Calculated properties

Crystal & System & Functional & Remark & Result \\
\hline
Si$_{28}$B$_6$P$_4$O$_{75}$ glass (a borophosphosilicate with Si, B and P in the atomic proportions 14:3:2) & reaction Si-O + HBr → Si-Br + H-O of one molecule with one Si-O bond, at one 1.61 Å bond picked as typical, with the attacked Si bonded to 4 O, and the leaving O to 2 Si at an angle of 150° to the bond & transition-state theory on r2SCAN+rVV10 & not checked against measurements; the glass is a bond-switching model; rough, as the saddle's unstable mode wasn't resolved; no tunnelling or back reaction & log10 of the prefactor in s⁻¹ (including the zero-point term, 900 °C) 11.3 \\
amorphous La2Si2O7 & reaction La-O + NH3 → La-NH2 + H-O of one molecule with one La-O bond, at one 2.68 Å bond picked as typical, with the attacked La bonded to 7 O, and the leaving O to 1 Si and 3 La at angles of 88°, 102° and 105° to the bond & transition-state theory on r2SCAN+rVV10 & not checked against measurements; a learned potential made the glass; other bonds change too; rough, as the saddle's unstable mode wasn't resolved; a higher saddle may lie on the way; no tunnelling or back reaction & log10 of the prefactor in s⁻¹ (including the zero-point term, 25 °C) 14.2; log10 of the prefactor in s⁻¹ (including the zero-point term, 400 °C) 13.4; log10 of the prefactor in s⁻¹ (including the zero-point term, 900 °C) 13.2 \\